Sr2Cu (C2/m); vdW-DF3-opt2 (remark: doubtful: it includes the strain energy of another functional's geometry); energy of formation -0.08 eV per atom
PbRuTeO6 (11-20) (P312), 7.9 Å film; MACE-MPA-0 (machine-learned potential); surface energy 0.51 J/m²